Simulation summary

Task: estimate the PBE+D3 result for the (0 0 1) surface of LaB12 (lanthanum dodecaboride) in Fm-3m (11.4 Å thick layer).
Answer: surface energy γ 3.62 J/m²

Q: What does MACE-MPA-0 (machine-learned potential) give for Al substituting for Si in β-Y2Si2O7 in C2/m (1 in 6)?
A: The energy of substitution is 1.33 eV.

Q: What does PBE give for a (001) film of KF (about 14 Å thick, with Ag for the outermost K)?
A: The average nearest-neighbour interatomic distance is 2.548 angstrom, the distance between the outermost atomic planes is 10.57 angstrom and the shortest interatomic distance between a substituted site and the remainder of the film is 2.466 angstrom.

Task: estimate the PBE result for the (0001) surface of In (indium) in P63/mmc (8.3 Å thick layer).
Answer: average nearest-neighbour interatomic distance 3.355 angstrom, film thickness measured between the outermost atomic centers 5.454 angstrom and minimum distance between any two atoms 3.355 angstrom

Q: What does PBEsol give for a sheet of SnGeCr2Te6 (remark: doubtful)?
A: The EA is 4.77 eV.

Task: estimate the PBE result for ordered GaP0.5As0.5 in P3m1.
Answer: cell volume per atom 22.2 Å^3/atom

Task: estimate the PW91 result for a (10-10)-oriented NiAs-type BiNi surface (10.7 Å thick layer).
Answer: E_vac − EF 4.15 eV

Q: What does HSE06@PBE give for a sheet of YLuCl6 in C2 (N = 3 layers)?
A: The calculated electronic band gap is 6.38 eV.